Calculated properties

Calculations on CaSeO4 (#60) with r2SCAN yield a formation energy of -1.63 eV atom⁻¹. As measured, CaSeO4 (phase not stated) has a formation enthalpy of -265.25 kcal/mol (298 K).
With r2SCAN, we obtain for ordered Ga0.2Al0.8N (#4) a formation energy of -1.43 eV atom⁻¹.
With r2SCAN, we obtain for TbInSiO5 (#15) a formation energy of -2.98 eV atom⁻¹.
Calculations on La3Co2C3 (#139) with r2SCAN yield a formation energy of -0.11 eV atom⁻¹.
With r2SCAN, we obtain for Ti3B2 (#58) a formation energy of -0.70 eV atom⁻¹.
With r2SCAN, we obtain for Ba3IrO5 (#58) a formation energy of -2.29 eV atom⁻¹.
With r2SCAN, we obtain for Co2P (Fm-3m) a formation energy of -0.46 eV atom⁻¹. Experiment gives Co2P (Pnma) a formation enthalpy of -44.8 kcal/mol (298 K).
With r2SCAN+rVV10, we obtain for Ti2WO7 (#4) a formation energy of -2.94 eV atom⁻¹.